hexagonal ThFe2GeC (P6_3/mmc) by r2SCAN -> G-modulus 48 GPa, Young's modulus (Y) 128 GPa
cubic Al2TiO4 (Fd-3m) by r²SCAN+U -> G-modulus 61 GPa, Young's modulus (Y) 167 GPa
monoclinic MgSiO3 (magnesium metasilicate) (C2/m) by r2SCAN -> G-modulus 92 GPa, Young's modulus (Y) 227 GPa; vs experiment: MgSiO3 (enstatite, orthorhombic pyroxene): shear modulus = 75.7 GPa (298 K, isotropic average); MgSiO3 (phase not stated): Young's modulus = 90 GPa (ceramic)
Ti4Mn5FeSi2 (P2/m) by r2SCAN -> G-modulus 103 GPa, Young's modulus (Y) 244 GPa
tetragonal Hf2Co2Al (P4/mbm) by r2SCAN -> G-modulus 64 GPa, Young's modulus (Y) 166 GPa
trigonal GeSi3O8 (P3_221) by r2SCAN -> G-modulus 39 GPa, Young's modulus (Y) 90 GPa
cubic InVO3 (Pm-3m) by r2SCAN -> G-modulus 69 GPa, Young's modulus (Y) 185 GPa
triclinic GeVO4 (P-1) by r²SCAN+U -> G-modulus 129 GPa, Young's modulus (Y) 331 GPa
monoclinic CuCdO2 (P2/c) by r²SCAN+U -> G-modulus 48 GPa, Young's modulus (Y) 130 GPa
BaSrLaSc2AlO8 (Pc) by r2SCAN -> G-modulus 69 GPa, Young's modulus (Y) 176 GPa
orthorhombic Mn2RhPd2 (Cmmm) by r2SCAN -> G-modulus 70 GPa, Young's modulus (Y) 184 GPa
monoclinic Li2YMn2Zr2N6H (Cm) by r2SCAN -> G-modulus 91 GPa, Young's modulus (Y) 222 GPa
monoclinic AsSe2 (P2_1) by r²SCAN+rVV10 -> G-modulus 11 GPa, Young's modulus (Y) 28 GPa
cubic PbSe2 (lead diselenide) (Pa-3) by r²SCAN+rVV10 -> G-modulus 8 GPa, Young's modulus (Y) 22 GPa
trigonal ZrMnFe (P3m1) by r2SCAN -> G-modulus 72 GPa, Young's modulus (Y) 171 GPa
monoclinic CuS2 (copper disulfide) (P2/m) by r²SCAN+rVV10 -> G-modulus 30 GPa, Young's modulus (Y) 81 GPa
Bi3ZrIr4O14 (R-3m) by r2SCAN -> G-modulus 96.6 GPa, Young's modulus (Y) 252 GPa
trigonal LaCuS2 (P3m1) by r2SCAN -> G-modulus 26 GPa, Young's modulus (Y) 70 GPa
BeMoO4 (P-1) by r²SCAN+rVV10 -> G-modulus 33 GPa, Young's modulus (Y) 69 GPa
orthorhombic Rb2CuPd2S4 (Fmmm) by r²SCAN+rVV10 -> G-modulus 11 GPa, Young's modulus (Y) 29 GPa
cubic GeF4 (germanium tetrafluoride) (I-43m) by r2SCAN -> G-modulus 5 GPa, Young's modulus (Y) 12 GPa
monoclinic Fe2B3 (P2_1/m) by r2SCAN -> G-modulus 179 GPa, Young's modulus (Y) 436 GPa
CoPd5Si3 (Amm2) by r2SCAN -> G-modulus 55 GPa, Young's modulus (Y) 149 GPa
bonattite (CuSO4·3H2O) by r2SCAN -> G-modulus 20 GPa, Young's modulus (Y) 52 GPa